First-principles data

crystal & symmetry & method & result \\
\hline
AuBr$_3$K$_4$ & Cmmm & r²SCAN+rVV10 & electron m* (∥ c) 0.32 m0; conduction-band effective mass along b 1.0 m0; m$_e$*[100] 2.4 m0 \\
Mn2CrTi3(PO4)6 & R3 & r²SCAN+U & electron m* (∥ c) 16 m0 \\